Within PBEsol+D3, In replacing Mg (In$_{Mg}$) in rutile MgF$_{2}$ (P4$_{2}$/mnm) (substituted fraction x = 1/8) is found to have a net spin magnetisation per cell of 0.926 μB and a maximum local spin moment of 0.291 μB.

Within PBE, a (001)-oriented surface of PdNiSi$_{2}$ (P2$_{1}$/m) (17.5 Å slab) (remark: doubtful: it includes the strain energy of another functional's geometry) is found to have a γ$_{surf}$ of 1.68 J m⁻².

Within Stillinger-Weber (force field), Cd$_{3}$Zn$_{5}$S$_{8}$ (Pm) is found to have a K$_{0}$ of 81 GPa.

Within PBEsol, a neutral Mg vacancy (V$_{Mg}$) in MgLa$_{6}$Al (P4/mmm) (32-atom host supercell) is found to have a mean density of states in a window of roughly ±0.4 eV centred on E$_{F}$ of 1.340 states/eV per atom.

Within PBEsol, IrPtGe$_{2}$ (Pmn2$_{1}$) is found to have a formation enthalpy of -0.46 eV per atom.

Within PBEsol, HfTiN (Cmmm) is found to have a lowest optical-branch frequency at the BZ center (negative for an imaginary mode) of 59.64 cm-1.

MoVS2Se2 (P-6m2) was studied in PBE+D3(BJ), where its mean density of states in a window of roughly ±0.4 eV centred on E$_{F}$ equals 0.397 states/eV per atom, its electron spin polarization in an energy window around E$_{F}$ equals -25.32 % and its maximum local spin moment equals 0.637 μB.

A neutral Al vacancy (V$_{Al}$) (site 1 of 3) in BaSrAl$_{8}$ (C2/m) (30-atom host supercell) was studied in HSEsol (remark: doubtful), where its net spin magnetisation per cell equals 1 μB.